crystal & system & functional & remark & work function [eV] \\
\hline
Ni$_2$AsSe$_2$ & isolated sheet, bilayer, 180° twist, Se on top of Se & rev-vdW-DF2 & - & 5.40 \\
MnSeTe & isolated sheet, two monolayers in the same orientation, selenium above manganese & DFT-LDA & doubtful & 4.85 \\
InSb$_2$Se & isolated sheet & r2SCAN+D4 & doubtful & 5.49 \\
InGaSSe2 & sheet, two layers, turned 180°, Se over Ga & r2SCAN-L & doubtful: the k-mesh, or the interpolation on it, may be too coarse & 3.99 \\
SnAsSe3 & sheet & r2SCAN meta-GGA & - & 5.14 \\
nickel gallium telluride (Ni$_3$GaTe$_2$) & isolated sheet & HSE06+D3(BJ) & - & 4.49 \\
tantalum diselenide & isolated sheet, two monolayers in the same orientation, selenium above tantalum & rVV10 & - & 4.83 \\
Mn$_2$SSe$_2$ & isolated sheet, two monolayers in the same orientation, selenium above sulfur & r2SCAN+rVV10 & - & 5.69 \\
Ni$_3$GeTe$_2$ & isolated sheet, bilayer, 180° twist, Te on top of Te & r2SCAN+D3(BJ) & - & 4.34 \\